{"compound": "LaMo5", "space_group": "P4/mmm", "method": "BEEF-vdW", "minimum optical phonon frequency ω_min at the Γ point (imaginary modes negative) [cm^-1]": 70.11}
{"compound": "MnCo", "space_group": "Pmma, No. 51", "system": "under 2 GPa", "method": "PET-OMAD-S (machine-learned potential)", "minimum optical phonon frequency ω_min at the Γ point (imaginary modes negative) [cm^-1]": 168.1}
{"compound": "ordered Sr₀.₂Ca₀.₈O", "space_group": "C2/m, No. 12", "system": "under biaxial strain of -1.6% in the (001) plane", "method": "PBEsol", "minimum optical phonon frequency ω_min at the Γ point (imaginary modes negative) [cm^-1]": 134.1, "relative permittivity ε_r (electronic contribution, averaged over directions)": 3.880, "directionally averaged long-wavelength refractive index": 1.970}
{"compound": "V₄GaGe", "space_group": "P4/mmm, No. 123", "system": "under biaxial strain of +1% in the (001) plane", "method": "SevenNet-l3i5 (machine-learned potential)", "minimum optical phonon frequency ω_min at the Γ point (imaginary modes negative) [cm^-1]": 105.4}
{"compound": "B1 YN", "system": "biaxially strained by +1.5% in the (001) plane, cell otherwise fixed", "method": "HSE06", "minimum optical phonon frequency ω_min at the Γ point (imaginary modes negative) [cm^-1]": 158.2}
{"compound": "chalcopyrite CuGaSe₂", "system": "biaxially strained by +2.25% in the (110) plane, cell otherwise fixed", "method": "r2SCAN", "minimum optical phonon frequency ω_min at the Γ point (imaginary modes negative) [cm^-1]": 66.55}
{"compound": "GeSiC2", "space_group": "P-6m2", "system": "+0.5% uniaxial strain along [1-100]", "method": "rev-vdW-DF2", "minimum optical phonon frequency ω_min at the Γ point (imaginary modes negative) [cm^-1]": 45.13, "average lattice thermal conductivity at room temperature [W/(m K)]": 50.59, "lattice contribution to the thermal conductivity normal to the c axis at room temperature [W/(m K)]": 75.07, "κ_ph ∥ c at room temperature [W/(m K)]": 1.627, "mean κ_lat of the monoisotopic crystal at room temperature [W/(m K)]": 53.21}
{"compound": "HfOs₄Pt", "space_group": "F-43m, No. 216", "method": "r2SCAN", "minimum optical phonon frequency ω_min at the Γ point (imaginary modes negative) [cm^-1]": -53.68}